Task: estimate the HSEsol result for Ga₄B₂Sb₅P (P1, triclinic) (remark: doubtful: it includes the strain energy of another functional's geometry).
Answer: formation energy referenced to the Cc phases of Ga₂BP₃ and Ga₂BSb₃ 46.04 meV atom⁻¹